α-cristobalite SiO2(101) with 4.9 single silanols per nm², band of the antisymmetric C-H stretch of CH3 bonded to C (6 modes per cell) at the reacting site after the step O-H* + Hf(OEt)4 → O-Hf(OEt)3* + EtOH, 1.6 nm² cell
functional: PBEsol
remark: not checked against measurements; the product may have lower forms
infrared intensity (per cell, field normal to the surface): 27 km/mol